{"formula": "TaTi", "sg": "Pm-3m", "xc": "DFT (LDA)", "density of states within about 0.4 eV of the Fermi level [states/eV per atom]": 1.825}
{"formula": "MoS3SeTa", "sg": "P3m1", "case": "As_{Se} center, 1 in 4", "xc": "r2SCAN+rVV10", "remark": "doubtful", "density of states within about 0.4 eV of the Fermi level [states/eV per atom]": 0.484}
{"formula": "AlCu3", "sg": "P2_1/m", "xc": "r2SCAN+D4", "density of states within about 0.4 eV of the Fermi level [states/eV per atom]": 0.262}
{"formula": "A15 GaMo3", "sg": "Pm-3n", "case": "Zn_{Ga} center, 1 in 8", "xc": "DFT (PBEsol)", "density of states within about 0.4 eV of the Fermi level [states/eV per atom]": 0.434}
{"formula": "Hf2N6Nb3Ti", "sg": "P3m1", "xc": "AM05", "density of states within about 0.4 eV of the Fermi level [states/eV per atom]": 0.321}
{"formula": "AsHf3PS3", "sg": "P-6", "xc": "optB88-vdW", "density of states within about 0.4 eV of the Fermi level [states/eV per atom]": 0.188}
{"formula": "TaNbC", "sg": "P3m1", "case": "Hf substituting for Nb, 11.1% Hf", "xc": "DFT (PBE)", "density of states within about 0.4 eV of the Fermi level [states/eV per atom]": 0.391}
{"formula": "HfSi4Ti2Zr", "sg": "P-1", "case": "In_{Si} center (next to 1 Hf, 2 Si, 4 Ti and 2 Zr), 1 in 16", "xc": "r2SCAN+D3(BJ)-ATM", "density of states within about 0.4 eV of the Fermi level [states/eV per atom]": 0.363}
{"formula": "SnTe4Zr", "sg": "P2/m", "xc": "PBE+D3(BJ)", "density of states within about 0.4 eV of the Fermi level [states/eV per atom]": 0.538}
{"formula": "MoS2Se2Ti", "sg": "P3m1", "xc": "GFN1-xTB (tight binding)", "remark": "doubtful: it relaxed to a cell whose proportions differ from the given one's by over 8%", "density of states within about 0.4 eV of the Fermi level [states/eV per atom]": 0.517}
{"formula": "As4P", "sg": "Cm", "case": "Ge substituting for As (site 3 of 8), 1 in 24", "xc": "DFT (LDA)", "density of states within about 0.4 eV of the Fermi level [states/eV per atom]": 0.160}
{"formula": "TiTaCN", "sg": "R3m", "case": "neutral Ti vacancy, 28-atom cell", "xc": "RPBE", "density of states within about 0.4 eV of the Fermi level [states/eV per atom]": 0.265}
{"formula": "C3GeSi4", "sg": "Amm2", "case": "neutral V_{Si} center (next to 4 C), 48-atom cell", "xc": "DFT (PBEsol)", "density of states within about 0.4 eV of the Fermi level [states/eV per atom]": 0.167}
{"formula": "Z phase (CrNNb)", "case": "Bi_{Nb} center, 12.5% Bi", "xc": "DFT (PBEsol)", "density of states within about 0.4 eV of the Fermi level [states/eV per atom]": 0.453}
{"formula": "CNTaW", "sg": "Pmm2", "case": "Bi_{Ta} center, 25% Bi", "xc": "RPBE", "density of states within about 0.4 eV of the Fermi level [states/eV per atom]": 0.274}
{"formula": "Ge2Ir2NiPdSi2", "sg": "Pm", "xc": "DFT (PBE)", "density of states within about 0.4 eV of the Fermi level [states/eV per atom]": 0.272}